First-principles data

Task: estimate the ωB97M-V/SMD//B3LYP-D4 result for the aqueous cleavage of the Si-Sb bond of SiH2(OH)-SbH2 (a cluster model of antimony-doped silicon) by HF with H3O⁺ (3 further explicit waters, etchant at 1 mol/L, its parts already together, associative path) (remark: this method missed its lab check).
Answer: Gibbs free energy of association of the separated reactants into the reactant complex at 25 °C 18.8 kJ/mol, G(TS1) − G(separated reactants) for Si–F bond formation with H transfer at 25 °C 67.5 kJ/mol, G_rel of the intermediate (adduct, 25 °C, separated reactants as reference) 62.5 kJ/mol, free-energy change from the separated reactants to the second transition state (Si–Sb bond scission accompanied by hydrogen transfer) at 25 °C 71.2 kJ/mol and relative free energy of the product complex (PC) at 25 °C, with the sum of the isolated reactants set to zero -75.6 kJ/mol

Q: What does ωB97M-V/C-PCM//B3LYP-D4 give for the breaking of the silicon–germanium bond of SiH3-GeH3, a cluster mimicking SiGe, by the F⁻ anion with the NH4⁺ cation in water (associative mechanism, 3 additional explicit waters, preformed etchant complex at 1 mol/L) (remark: this method missed its lab check)?
A: The Gibbs free energy of association of the separated reactants into the reactant complex at 25 °C is 45.6 kJ/mol, the free energy of the Si–F bond-forming transition state TS1 relative to the isolated reactants at 25 °C is 66.7 kJ/mol, the relative Gibbs energy of intermediate 1 (adduct, 25 °C, separated reactants = 0) is 45.3 kJ/mol, the G(INT2) − G(separated reactants) at 25 °C (bond broken, new group on the center) is 61.2 kJ/mol, the relative Gibbs energy of IM3 at 25 °C (bond broken, new group bound to the center, separated reactants = 0) is 58.8 kJ/mol and the Gibbs free energy of the fourth transition state (H transfer) relative to the separated reactants at 25 °C is 66.6 kJ/mol.

Q: What does LC-ωPBE-D3(BJ)/SMD//B3LYP-D4 give for the reaction in which the F⁻ anion, accompanied by the NH4⁺ cation, splits the Si–O bond of Si(OSiH3)(CH3)2–OSiH3 (a cluster model of a low-dielectric-constant organosilicate) in water (associative mechanism, 3 additional explicit waters, preformed etchant complex at 1 mol/L) (remark: this method missed its lab check)?
A: The Gibbs free energy of association of the separated reactants into the reactant complex at 25 °C is 36.0 kJ/mol, the free energy of the Si–F bond-forming transition state TS1 relative to the isolated reactants at 25 °C is 70.7 kJ/mol, the G_rel of the intermediate (adduct, 25 °C, separated reactants as reference) is 67.3 kJ/mol, the ΔG(isolated reactants → transition state 2) for cleavage of the Si–O bond at 25 °C is 84.7 kJ/mol and the relative free energy of the product complex (PC) at 25 °C, with the sum of the isolated reactants set to zero is 60.3 kJ/mol.

Task: estimate the ωB97M-V/C-PCM//B3LYP-D4 result for Al(OH)F(H2O)–NHAl(OH)2(H2O) + H3O⁺(aq) (Al–N acid hydrolysis, AlN cluster model) (3 extra explicit H2O, [etchant] = 1 M, hydrolysis pathway) (remark: this method missed its lab check; includes the metal's uptake of water; the metal may hold too few waters; forms with a further bridge, which can be much lower, were left out).
Answer: Gibbs free energy of association of the separated reactants into the reactant complex at 25 °C -56.2 kJ/mol, Gibbs free energy of the TS relative to separated reactants, Al-N cleavage with H transfer, at 25 °C 24.7 kJ/mol and relative free energy of the product complex (PC) at 25 °C, with the sum of the isolated reactants set to zero -110.0 kJ/mol

Task: estimate the PBE0-D3(BJ)/SMD//B3LYP-D4 result for Ge–Ge bond scission in the Ge model cluster GeH2(GeH3)–GeH3 by F⁻(aq) (reactants plus 2 explicit H2O, etchant conc. 1 M, direct non-adduct route) (remark: this method missed its lab check).
Answer: Gibbs free energy of association of the separated reactants into the reactant complex at 25 °C 33.4 kJ/mol, ΔG(INT1) relative to the separated reactants, bond broken with a new group on the center, 25 °C 128.8 kJ/mol, G(INT2) − G(separated reactants) at 25 °C (bond broken, new group on the center) 129.4 kJ/mol, ΔG‡ for H transfer via TS3 measured from the separated reactants at 25 °C 146.1 kJ/mol and relative free energy of the product complex (PC) at 25 °C, with the sum of the isolated reactants set to zero 73.2 kJ/mol

Q: What does r²SCAN-D4/SMD//B3LYP-D4 give for the splitting of the germanium model compound Ge(GeH3)2(OH)-GeH3 at the Ge-Ge bond by the NH2O⁻ anion in water (3 additional explicit water molecules, 1 M etchant, associative mechanism) (remark: this method missed its lab check)?
A: The Gibbs free energy of association of the separated reactants into the reactant complex at 25 °C is -2.2 kJ/mol, the G(TS1) − G(separated reactants) for Ge–O bond formation with H transfer at 25 °C is 20.9 kJ/mol, the relative Gibbs energy of intermediate 1 (adduct, 25 °C, separated reactants = 0) is 13.1 kJ/mol, the G(INT2) − G(separated reactants) at 25 °C (bond broken, new group on the center) is 53.2 kJ/mol, the ΔG‡ for H transfer via TS3 measured from the separated reactants at 25 °C is 65.5 kJ/mol and the relative free energy of the product complex (PC) at 25 °C, with the sum of the isolated reactants set to zero is 9.6 kJ/mol.

Task: estimate the ωB97M-V/SMD//B3LYP-D4 result for the aqueous cleavage of the Si-N bond of Si(NH2)2(OH)-NH2 (a cluster model of silicon nitride) by HO2⁻ (keeping its O-O bond) (3 further explicit waters, etchant at 1 mol/L, associative path) (remark: this method missed its lab check).
Answer: Gibbs free energy of association of the separated reactants into the reactant complex at 25 °C 5.0 kJ/mol, free energy of the Si–O bond-forming transition state TS1 relative to the isolated reactants at 25 °C 38.2 kJ/mol, relative Gibbs energy of intermediate 1 (adduct, 25 °C, separated reactants = 0) 18.9 kJ/mol, ΔG(separated reactants → TS2) at 25 °C (H transfer) 33.2 kJ/mol, Gibbs free energy of the second intermediate (adduct) relative to the separated reactants at 25 °C 8.0 kJ/mol and ΔG‡ for H transfer via TS3 measured from the separated reactants at 25 °C 15.1 kJ/mol

Q: What does DLPNO-CCSD(T)/CBS//B3LYP-D4 plus ωB97M-V/SMD solvation give for the aqueous cleavage of the Si-N bond of SiF3-N(CH3)2 (a cluster model of SiCN) by F⁻ (3 further explicit waters, etchant at 1 mol/L, associative path) (remark: this method missed its lab check)?
A: The Gibbs free energy of association of the separated reactants into the reactant complex at 25 °C is 42.0 kJ/mol, the relative Gibbs energy of intermediate 1 (adduct, 25 °C, separated reactants = 0) is -9.5 kJ/mol, the Gibbs free energy of the second intermediate (adduct) relative to the separated reactants at 25 °C is 22.4 kJ/mol, the Int3 adduct free energy vs. free reactants (25 °C) is -74.9 kJ/mol, the fourth transition-state free energy with respect to infinitely separated reactants (silicon–nitrogen bond cleavage, 25 °C) is -38.9 kJ/mol and the relative free energy of the product complex (PC) at 25 °C, with the sum of the isolated reactants set to zero is -73.4 kJ/mol.